Simulation summary

When substitutional In (InSi) in Si (N↑ − N↓ equivalent to 1 μB at q = 0 and 0 μB at q = -1) is calculated with hybrid DFT (HSE06) (remark: depends on the cell's size), the mass-weighted structural difference ΔQ = (Σ m_i ΔR_i²)^½ between charge states 0 and -1 is 0.72 amu^½ Å and the largest atomic displacement between the 0 and -1 charge states is 0.04 Å.